Computed values

Within DFT (PBEsol), a random distribution of Ru on the Rh sublattice of Rh in #225 (concentration of 5.8 per 100 host sites) is found to have a N(EF) of 1.2 states/(eV atom).
Within DD-r²SCAN, the (Lu_{Hf} + v_{O}) complex in monoclinic HfO2 (on O bonded to 3 Hf at 2.08 Å on average, magnetization 0 μB per cell at charge -1 and 1 μB per cell at charge -2) (remark: the pair isn't bound at some charges; from an extrapolated curve; such values missed their lab check) is found to have an E_rel (q = -2, from the q = -1 geometry) of 0.78 eV and a Huang–Rhys factor in charge state -2, starting from the geometry of charge state -1 of 19.
Within transition-state theory on r²SCAN+rVV10, the reaction Te(C2H5)2(g) → TeC2H5* + C2H5* (dissociative adsorption) at the two atoms of one dimer (bare As and bare As) on clean GaAs(001)-c(4×4)β (the dimer is the middle one of its block, 1.28 nm² cell) (remark: this method missed its lab check on barriers) is found to have a log10(k/s⁻¹) from the adsorbed state at 400 °C of 2.2, a log10(k/s⁻¹) from the adsorbed state at 550 °C of 4.7 and a log10(k/s⁻¹) from the adsorbed state at 700 °C of 6.4.
Within harmonic transition-state theory on optB88-vdW//rev-vdW-DF2, the reaction H2* → 2 H* on Al-terminated RuAl(100) precovered with 20.5 H per nm² (1.07 nm² cell) (remark: the same calculation in rev-vdW-DF2 missed its lab check on clean surfaces' barriers) is found to have a log10 k_fwd (s⁻¹) at 200 °C of 0.0, a log10 k_fwd (s⁻¹) at 300 °C of 2.1, a log10 k_fwd (s⁻¹) at 400 °C of 3.6, a log10 of the site-normalized backward rate constant in s⁻¹ at unit coverages, 300 °C of 3.5 and a log10 of the unblocked reaction probability per gas-surface encounter at 300 °C (no blocking by the layer) of -9.5.
Within LAK on r²SCAN geometries, an O atom (neighbours Zn at 1.98 Å (which has 4 O), In at 2.18 Å (5 O), In at 2.23 Å (6 O), In at 2.29 Å (5 O); 2.73 Å from the defect) at an O vacancy with one H 2.4 Å away (charge 0; as H on metal; the missing O was bonded to 2 In, 1 Ga and 1 Zn; the metals nearest to the vacant site are In at 2.0 Å, In at 2.0 Å, In at 2.6 Å, In at 3.3 Å and Ga at 3.5 Å) in amorphous oxide with a metal composition of In:Ga:Zn = 5:1:3 (remark: not checked against measurements; a learned potential made the glass; the structure isn't a minimum in HSE06; it may ionize in a larger cell; this form is never the stable one in HSE06) is found to have a Fermi contact coupling A_iso of ¹⁷O of -102 MHz, a principal ¹⁷O HFCC (smallest in magnitude) of -93.0 MHz, a principal ¹⁷O HFCC (middle in magnitude) of -93.0 MHz and an oxygen-17 principal hyperfine parameter A of largest magnitude of -122 MHz.
An O atom (bonded to 3 In and 1 Ga; to 4 In without the defect; 3.63 Å from the defect) at interstitial H (charge -1; as a hydroxyl; nearest metals Ga at 2.4 Å, In at 2.4 Å, In at 2.5 Å, In at 2.7 Å and In at 3.5 Å) in In-Ga-O in the amorphous phase (In:Ga at. ratio 3:1) was studied in DFT (r2SCAN) (remark: not checked against measurements; a learned potential made the glass; metals trap two of the electrons, and in HSE06 such forms are almost never as stable as charge +1; includes a lasting rearrangement of the glass; without the cell's charged background, about 0.2 eV higher per unit of positive charge; with the core hole its sign may differ), where its initial-state oxygen 1s core-electron binding energy minus its mean value in the film without defects equals 0.19 eV and its initial-state O 1s core-level binding energy shift relative to the same atom in the defect-free structure equals -0.27 eV.
The (B_{C} + Ga_{Si}) complex in 4H-SiC (4H polytype, charge -1, spin 1/2, on the hexagonal site of Si and the quasi-cubic site of C, about Cs symmetry, nucleus: Si with 3 C at 1.89 to 1.90 Å and 1 B at 1.91 Å, 1.91 Å from the atom with the most spin, mean of 2 alike) was studied in DD-PBE0 on HSE06 geometries, where its atomic spin population (Voronoi partitioning) equals 0.019 electrons.
Within r²SCAN+rVV10, an SnS-type monolayer of PbSnSSe (Sn and S above, Pb and Se below) (in a form with the polar displacement turned along the zigzag axis, on the polar form's lattice) (remark: not checked against measurements) is found to have a total energy with respect to the polar structure of 63.63 meV per 4-atom cell.